DFT results

[r2SCAN] single-layer CuInP2Se6 with the CuInP2S6 structure, biaxial strain: +1%, polarization reversal: uniform, lattice: fixed (remark: not checked against measurements): switching barrier = 176.47 meV per 10-atom cell